DFT results

PBEsol gives Na2ZnSiS4 [I-4] (remark: doubtful) a hole mass (harmonic mean over directions) of 0.709 m_e. PBEsol predicts that NaCaLaBr6 [P3] (remark: doubtful) has a hole mass (harmonic mean over directions) of 0.835 m_e. LDA gives Cd3Al2GaSb3Te3 [Cm] a hole mass (harmonic mean over directions) of 0.089 m_e. LDA gives SrCa2F6 [P-31m] (remark: doubtful) a hole mass (harmonic mean over directions) of 3.296 m_e. HSE06 predicts that CaGaAlSe4 [Cmcm] (remark: doubtful) has a hole mass (harmonic mean over directions) of 1.160 m_e. MS2 predicts that CaCP2 [R-3m] has a hole mass (harmonic mean over directions) of 0.300 m_e. r2SCAN+rVV10 predicts that Ba3Hf2TiO9 [P-3m1] has a hole mass (harmonic mean over directions) of 1.250 m_e. r2SCAN predicts that RbZnSbI6 [P312] (remark: doubtful) has a hole mass (harmonic mean over directions) of 3.027 m_e.